Calculated properties

HSE06 run on pyrochlore thulium titanate finished: atomic volume = 11.3 A^3/atom
r²SCAN+U run on β-nickel oxalate finished: atomic volume = 9.8 A^3/atom
r2SCAN run on Hf4Mn2In5 (Pbam) finished: atomic volume = 20.4 A^3/atom
r2SCAN run on Sc3InS6 (C2/c) finished: atomic volume = 21.8 A^3/atom